DFT results

| compound | space group | system | functional | remark | mean electron mass [electron masses] |
|---|---|---|---|---|---|
| Rb2LiPF6 | Fm-3m, no. 225 | - | DFT (r2SCAN) | doubtful | 1.49 |
| C8H10N2 | P21/c | - | TASK | doubtful | 1.85 |
| Ga5Al2Sb7 | I-4m2, no. 119 | +1.2% uniaxial strain parallel to [001] | DFT (r2SCAN) | - | 0.04 |
| In3Ga3P5As | P3m1, no. 156 | - | DFT (r2SCAN) | - | 0.08 |